Computed values

solid C8H24O12Si8 (SMILES C[Si]12O[Si]3(C)O[Si]4(C)O[Si](C)(O1)O[Si]1(C)O[Si](C)(O2)O[Si](C)(O3)O[Si](C)(O4)O1) (molecular crystal, space group R3̄, Z = 1 in the primitive cell) was studied in rev-vdW-DF2 (remark: this method missed its lab check on differences between like compounds), where its zero-point energy change on sublimation equals -1.2 kJ/mol.

Within rev-vdW-DF2, solid Ga(C4H11N)(Me)Cl2 (C4H11N has SMILES CC(C)(C)N) (molecular crystal, space group P212121, 4 formula units per primitive cell, hypothetical packing copied from the Al analogue) (remark: this method missed its lab check on differences between like compounds) is found to have a zero-point energy change on sublimation of -3.9 kJ/mol.

the sublimation Rh2(C11H19N2)4(s) → Rh2(C11H19N2)4(g) (C11H19N2 has SMILES CC(C)(C)c1cc(C(C)(C)C)[n-]n1) (C2/c phase, molecular solid, 2 formula units in each primitive cell) was studied in rev-vdW-DF2 (remark: this method missed its lab check on differences between like compounds), where its zero-point energy change on sublimation equals -1.9 kJ/mol.

Within rev-vdW-DF2, solid As4O6 (SMILES O1[As]2O[As]3O[As]1O[As](O2)O3) (molecular crystal, space group Fd-3m, 2 formula units per primitive cell) (remark: this method missed its lab check on differences between like compounds) is found to have a zero-point energy change on sublimation of -2.2 kJ/mol.

Within rev-vdW-DF2, the sublimation ZrF4(s) → ZrF4(g) (framework structure, space group P42/m, 8 formula units per primitive cell) (remark: this method missed its lab check on differences between like compounds) is found to have a zero-point energy change on sublimation of -6.1 kJ/mol.

Within rev-vdW-DF2, the volatilization of 2 formula units of crystalline ZnCl₂ as one Zn₂Cl₄ molecule (framework structure, space group P21/c, 12 formula units per primitive cell) (remark: this method missed its lab check on differences between like compounds) is found to have a zero-point energy change on sublimation of -3.5 kJ/mol.

the sublimation Al2(C6H12NO)2(Me)4(s) → Al2(C6H12NO)2(Me)4(g) (C6H12NO has SMILES CC([O-])=NC(C)(C)C) (molecular crystal, space group C2) was studied in rev-vdW-DF2 (remark: this method missed its lab check on differences between like compounds), where its zero-point energy change on sublimation equals -5.2 kJ/mol.

Within rev-vdW-DF2, the sublimation 1/2 Ga2(C8H18As)2(Et)4(s) → GaAsC12H28(g) (C8H18As has SMILES CC(C)(C)[As-]C(C)(C)C) (molecular crystal, P2/c symmetry, primitive-cell Z = 2, hypothetical structure with the In analogue as template) (remark: this method missed its lab check on differences between like compounds) is found to have a zero-point energy change on sublimation of -7.3 kJ/mol.

solid Pt(acac)2 (molecular crystal, space group P-1, 1 formula unit per primitive cell) was studied in rev-vdW-DF2 (remark: this method missed its lab check on differences between like compounds), where its zero-point energy change on sublimation equals -3.6 kJ/mol.

Within rev-vdW-DF2, solid GeI4 (molecular crystal, space group Pa-3, 8 formula units per primitive cell, hypothetical packing copied from the Si analogue) (remark: this method missed its lab check on differences between like compounds) is found to have a zero-point energy change on sublimation of -0.9 kJ/mol.

Within rev-vdW-DF2, the sublimation 1/3 Os3(CO)12(s) → OsC4O4(g) (molecular crystal, space group P21/c, 4 formula units per primitive cell) (remark: this method missed its lab check on differences between like compounds) is found to have a zero-point energy change on sublimation of -5.6 kJ/mol.

solid W(C3H5N)(MeCN)Cl4 (C3H5N has SMILES C=CC[N-2]) (molecular crystal, space group P21, 2 formula units per primitive cell, an ordered model of a disordered crystal) was studied in rev-vdW-DF2 (remark: this method missed its lab check on differences between like compounds; a free molecule has an imaginary mode), where its zero-point energy change on sublimation equals -3.1 kJ/mol.

Within rev-vdW-DF2, the sublimation 1/2 Os2(C5HF6N2)2(CO)6(s) → OsC8F6HN2O3(g) (C5HF6N2 has SMILES FC(F)(F)c1cc(C(F)(F)F)[n-]n1) (P4̄21m phase, molecular solid, 2 formula units in each primitive cell) (remark: this method missed its lab check on differences between like compounds) is found to have a zero-point energy change on sublimation of -8.8 kJ/mol.

Within rev-vdW-DF2, solid Ru(tfac)2(CO)2 (molecular solid, space group P1̄, 2 f.u. per primitive cell, ordered approximation to the disordered crystal) (remark: this method missed its lab check on differences between like compounds) is found to have a zero-point energy change on sublimation of -3.1 kJ/mol.

Within rev-vdW-DF2, solid W(C4H6)(CO)4 (C4H6 has SMILES C=CC=C) (molecular crystal, space group P-1, 2 formula units per primitive cell, hypothetical packing copied from the Cr analogue) (remark: this method missed its lab check on differences between like compounds) is found to have a zero-point energy change on sublimation of -3.5 kJ/mol.

solid Al(PMe3)Cl3 (molecular crystal, space group P21/m, 2 formula units per primitive cell) was studied in rev-vdW-DF2 (remark: this method missed its lab check on differences between like compounds), where its zero-point energy change on sublimation equals -3.0 kJ/mol.

Within rev-vdW-DF2, the sublimation reaction 1/4 Mo₄F₂₀(s) = MoF₅(g) (molecular crystal, space group C2/m, Z = 1 in the primitive cell) (remark: this method missed its lab check on differences between like compounds) is found to have a zero-point energy change on sublimation of -4.1 kJ/mol.

the sublimation 1/2 Zn2(S2CNEt2)2(Et)2(s) → ZnC7H15NS2(g) (P21/c phase, molecular solid, 2 formula units in each primitive cell) was studied in rev-vdW-DF2 (remark: this method missed its lab check on differences between like compounds), where its zero-point energy change on sublimation equals -2.0 kJ/mol.

the sublimation of solid HfI₄ to gaseous HfI₄ (C2/c chain phase, primitive cell of 4 formula units) was studied in rev-vdW-DF2 (remark: this method missed its lab check on differences between like compounds), where its zero-point energy change on sublimation equals -1.5 kJ/mol.

the sublimation 2 Al(tmeda)H3(s) → Al2C12H38N4(g) (P21/c chain phase, primitive cell of 4 formula units) was studied in rev-vdW-DF2 (remark: this method missed its lab check on differences between like compounds), where its zero-point energy change on sublimation equals -7.2 kJ/mol.

solid Sn(C10H18P2) (C10H18P2 has SMILES CC(C)(C)C1=PC(C(C)(C)C)=P1) (C2/c phase, molecular solid, 2 formula units in each primitive cell) was studied in rev-vdW-DF2 (remark: this method missed its lab check on differences between like compounds), where its zero-point energy change on sublimation equals -0.6 kJ/mol.